crystal  system  method  remark  total energy difference with respect to the Pca2_1 ferroelectric film [meV per formula unit]
P42/nmc Hf0.5Zr0.5O2 containing 3.12% uncompensated V_O per O site  clamped to the polar phase's (001) plane at -2% biaxial strain, in its own lowest orientation, one quasi-random Hf16Zr16O62 cell  r2SCAN+rVV10  this method missed its lab check  33.2